First-principles data

PtS2 (platinum sulfide) (space group P-3m1), 2D sheet, 2 ML / PBE+D3(BJ) / cleavage energy: 0.6 J/m²
NbScN2Br2 (space group Pmm2), 2D sheet, 1-layer-thick film / LDA / cleavage energy: 0.3 J/m²
1T-TiSe2, 2D sheet, 4 ML / PBE+D3(BJ) / cleavage energy: 0.6 J/m²
PdTaNbS6 (space group Cm), sheet, 1 layer / LDA / cleavage energy: 0.3 J/m²
epsilon-InSe, 2D sheet, 3 ML / PET-MAD-S 1.6+D3(BJ) (machine-learned potential) / cleavage energy: 0.3 J/m²
ZnSnBr6 (zinc tin bromide) (space group R3), 2D sheet, 3 ML / PBE+D3(BJ) / cleavage energy: 0.2 J/m²
InGaSe2 (space group Pm), sheet, 1 layer / PBE+D3(BJ) / cleavage energy: 0.3 J/m²
tungstenite (WS2) (space group P63/mmc), 2D sheet, 2 ML / optB88-vdW / cleavage energy: 0.5 J/m²